Task: estimate the DFT (PBEsol) result for Y₃LuCo₄ (space group #8) (under an applied pressure of 7.5 GPa).
Answer: electronic density of states near the Fermi level (within about 0.2 eV) 0.788 states/eV per atom

Q: What does optB86b-vdW give for WRuPtNi (space group #119)?
A: The atomic volume is 13.8 Å^3/atom.

Task: estimate the HSEsol result for CaYZn2Ge2 (space group P-3m1).
Answer: bulk modulus 69 GPa

Task: estimate the DFT (PBEsol) result for HgGa₂S₂Se₂ (space group #5) (under +3% shear between [100] and [010]) (remark: without LO-TO splitting).
Answer: highest-frequency Γ mode without LO–TO splitting 341 1/cm

Task: estimate the DFT-LDA result for Mg₄AgCu (space group #97).
Answer: E_form -0.13 eV per atom

Task: estimate the MACE-MPA-0 (machine-learned potential) result for SrTaO₃ (space group #74).
Answer: isotropic shear modulus μ (Hill approximation) 46.44 GPa, modulus of elasticity (Hill average) 128.2 GPa, polycrystalline Poisson's ratio ν (Hill average) 0.380, longitudinal wave velocity of the polycrystalline aggregate 5.513 km/s, polycrystalline transverse sound velocity 2.427 km/s and θ_D^el 344.0 K

Task: estimate the SCAN0 result for ferroelectric LiTaO3 (space group R3c) (+1.6% biaxial strain in the (10-10) plane, other dimensions held).
Answer: theoretical min. direct gap 6.288 eV
In experiments on unstrained LiTaO3 (R3c), the smallest direct gap is 4.9 eV (298 K).

Q: What does DFT (r2SCAN) give for HfTiVN₃ (space group #156) (remark: without LO-TO splitting)?
A: The highest-frequency Γ mode without LO–TO splitting is 578 1/cm.

Task: estimate the vdW-DF result for HfTaPt₁₀ (space group #12) ((001) in-plane biaxial strain of -3%).
Answer: electronic density of states near the Fermi level (within about 0.4 eV) 0.710 states/eV per atom

Q: What does r²SCAN+D4 give for Ba₂La₄S₇O (space group #160)?
A: The directionally averaged hole effective mass (harmonic mean) is 1.544 m0.

Q: What does r²SCAN+D3(BJ) give for VSbO₅ (space group #129)?
A: The conduction-band effective mass is 1.48 m0.

Q: What does DFT (PBEsol) give for YGaO2S (space group P4mm)?
A: The E_form is -2.40 eV per atom.

Q: What does MACE-MPA-0 (machine-learned potential) give for CsAgCdO₂ (space group #12)?
A: The isotropic shear modulus μ (Hill approximation) is 5.91 GPa, the modulus of elasticity (Hill average) is 16.40 GPa, the polycrystalline Poisson's ratio ν (Hill average) is 0.387, the longitudinal wave velocity of the polycrystalline aggregate is 2.399 km/s, the polycrystalline transverse sound velocity is 1.030 km/s and the θ_D^el is 121.9 K.

Q: What does GW (G0W0 from HSE06) give for B3P2Sb (space group P3m1)?
A: The theoretical min. direct gap is 2.056 eV.

Q: What does MS-B86bl give for ScMgAu₂ (space group #123)?
A: The E_form is -0.80 eV per atom.

Q: What does M08-HX give for MnIn₂S₂Se₂ (space group #1)?
A: The net magnetization is 0.71 μ_B/atom.